First-principles data

A surface N atom (bonded to 3 Si, and to Ta of the adsorbate; level with the adsorbate-free surface's top heavy atom) beside intact adsorbed Ta(NtBu)(NEt2)3 on bare β-Si3N4(0001) (coverage 0.67 per nm²) was studied in r²SCAN ΔSCF on r²SCAN+rVV10 geometries (remark: its lab check passed, but had no case like this; the surface is metastable, as it has a lower form), where its N 1s binding energy (referenced to the vacuum level of the adsorbate-free surface, calibrated to one measured line) equals 403.35 eV, its ΔBE(N 1s) vs. the substrate peak equals 0.72 eV, its initial-state term of ΔEB(N 1s) relative to the substrate line equals 1.00 eV and its final-state (screening) contribution to the N 1s binding energy shift from the substrate line equals -0.28 eV.
Within r²SCAN ΔSCF on r²SCAN+rVV10 geometries, an N atom (bonded to 2 C and Zr; one of 3 alike) of intact adsorbed Zr(NEtMe)4 on dried a-SiO2 with strained, exposed Si atoms and 1.4 free OH groups per nm² (coverage 0.69 per nm²) (remark: its lab check passed, but had no case like this; one small patch, and a learned potential made the glass; the surface is metastable, as it has a lower form; at best metastable, as a reacted form is lower) is found to have a N 1s binding energy (referenced to the vacuum level of the adsorbate-free surface, calibrated to one measured line) of 403.21 eV.